Simulation summary

We ran r2SCAN ΔSCF on an interstitial Pt atom (Pt_i) in α-alumina [R-3c] (charge 0, atom: O with 2 Al at 1.74 to 1.84 Å and 1 Pt at 1.91 Å, 1.9 Å from the defect) (remark: such values missed their lab check) and found that its O 1s core-level binding energy shift from the defect-free crystal is -0.79 eV, its O 1s BE shift due to initial-state effects, relative to the perfect lattice is -0.29 eV and its final-state contribution to the O 1s core-level shift relative to the perfect crystal is -0.50 eV.
When beta-zirconium monosilicide is calculated with r2SCAN+rVV10//rev-vdW-DF2, the heat of formation at 298 K from harmonic phonons is -1.012 eV atom⁻¹.
When cleavage through a sheet of Li on Ru sites in the (0001) plane of Ru [P63/mmc] (3.95 Li per nm² or 1 per 4 primitive cells of the plane, neutral cell, cut between atomic planes 2.13 Å apart) is calculated with DFT-r2SCAN, the normal traction Tn at rigid opening δ = 0.25 Å is 27.6 GPa, the normal traction Tn at rigid opening δ = 0.45 Å is 33.4 GPa, the normal traction Tn at rigid opening δ = 0.54 Å is 34.0 GPa, the normal traction Tn at rigid opening δ = 0.65 Å is 33.3 GPa, the normal traction Tn at rigid opening δ = 0.9 Å is 29.7 GPa and the normal traction Tn at rigid opening δ = 1.4 Å is 19.0 GPa.
We ran DFT-r2SCAN on an O atom (bonded to 3 In and 1 Zn; 3.67 Å from the defect) at an O vacancy (charge +2; the missing O was bonded to 2 In, 1 Ga and 1 Zn; nearest metals Ga at 2.3 Å, In at 2.3 Å, In at 2.5 Å, Zn at 2.7 Å and In at 3.6 Å) in non-crystalline In–Ga–Zn oxide with [In]:[Ga]:[Zn] = 4:1:1 (remark: such values missed their lab check; a learned potential made the glass; includes a lasting rearrangement of the glass) and found that its ¹⁷O quadrupole coupling constant (C_Q) is -1.54 MHz and its electric field gradient asymmetry parameter is 0.87.
We ran harmonic transition-state theory on r2SCAN+rVV10//rev-vdW-DF2 on the reaction PtCl2* + H* → PtCl* + HCl* on Si-terminated PtSi(011) (axes b < a < c) (remark: the same calculation in rev-vdW-DF2 missed its lab check on barriers; the saddle is only one stage's, and another may be higher; DFT didn't follow the whole path) and found that its log₁₀(k1/s⁻¹), forward step, per site with θ = 1 for each adsorbed reactant, T = 200 °C is -5.0, its log₁₀(k1/s⁻¹), forward step, per site with θ = 1 for each adsorbed reactant, T = 300 °C is -1.7, its log₁₀(k1/s⁻¹), forward step, per site with θ = 1 for each adsorbed reactant, T = 400 °C is 0.6 and its log10 kb (s⁻¹ per site, unit coverages) at 300 °C is 11.2.
When the reaction AlClF2* → AlF2* + Cl* on Al/Co-terminated CoAl(110) is calculated with harmonic transition-state theory on rev-vdW-DF2 (remark: this method missed its lab check on barriers), the log10 of the forward rate constant in s⁻¹ at 200 °C is 11.9, the log10 of the forward rate constant in s⁻¹ at 300 °C is 12.1, the log10 of the forward rate constant in s⁻¹ at 400 °C is 12.2, the log10 kb (s⁻¹ per site, unit coverages) at 300 °C is 9.8 and the log10 of the reactive sticking probability at 300 °C is 0.0.
We ran PBE0-D3(BJ)/SMD//B3LYP-D4 on the aqueous cleavage of the Si-Cl bond of Si(SiH3)3-Cl (a cluster model of silicon after a halogen's etch) by F⁻ (no further explicit waters, etchant at 1 mol/L, direct path with no adduct) (remark: this method missed its lab check; the change with temperature is unreliable; rough, as its top isn't a saddle; with so few waters the separated reactants lie too high, so the etchant seems too reactive) and found that its log₁₀(k_TST/s⁻¹) per bond (80 °C, [etchant] = 1 M) is 8.6.
When O in place of one Ti atom 2.8 Å below the Si/Ti-terminated C54-TiSi2(131) surface (axes a < b < c, O relaxes off the site) is calculated with RPBE on rescaled rev-vdW-DF2 geometries (remark: the same calculation in rev-vdW-DF2 missed its lab check on pure metals), the substitution energy of O for Ti (O referenced to gas-phase H2O minus H2, Ti to solid Ti) is 3.61 eV and the segregation energy ΔE_seg referenced to a like site 4.6 Å beneath the surface (negative values favour this site) is -0.10 eV.
We ran r2SCAN+rVV10 on a C atom (in C4H10Ga; bonded to 3 H and C; one of 2 alike) of reacted GaEt3 (split into C4H10Ga (on O) and C2H5 (on Si)) on dried amorphous SiO2, with strained, exposed Si and 1.4 free OH per nm² (coverage 0.69 per nm²) (remark: one small patch, and a learned potential made the glass; the surface is metastable, as it has a lower form; other products may be lower) and found that its d(C–H) is 1.09 Å, its interatomic distance between bonded C atoms is 1.53 Å and its vertical distance above the highest heavy atom of the adsorbate-free surface is 1.6 Å.
When oxygen vacancy containing a single hydrogen atom, low-density amorphous InGaZnO4, 5.24 g/cc (average over sites) is calculated with DFT-r2SCAN (remark: a learned potential made the glass; not checked against measurements; the RPA puts such levels lower in energy; some of its traps are shallow in r2SCAN, and may ionise in a larger cell), the (+1/-1) CTL below the CBM is -0.64 eV and the depth of the ε(+1/-1) transition level below the CBM, after any downhill hop at each charge is -0.76 eV.
When an interstitial Cu atom (Cu_i) in 4H-silicon carbide (4H, q = +1, n_def = 1×10²⁰ cm⁻³, T = 300 K, RTA without phonon-carrier scattering) is calculated with r2SCAN + T-matrix and Boltzmann transport (remark: this method missed its lab check on dopants that give free carriers; the defect's scattering is probably a little low), the phonon frequency at 50% cumulative lattice thermal conductivity is 2.6 THz and the phonon mean free path (MFP) at which cumulative κ reaches 50% of the total is 1300 nm.
We ran DD-PBE0 on HSE06 geometries on Zn on In's site in bixbyite In2O3 [Ia-3] (charge +1, spin 1, on the In site with 6 O at a mean 2.19 Å, about C2 symmetry, nucleus: In with 6 O at 2.13 to 2.29 Å, 4.79 Å from the atom with the most spin, mean of 2 alike) (remark: a lower, rearranged state exists; the sign means little, as η is near 1) and found that its ¹¹⁵In nuclear quadrupole coupling constant is -96.9 MHz.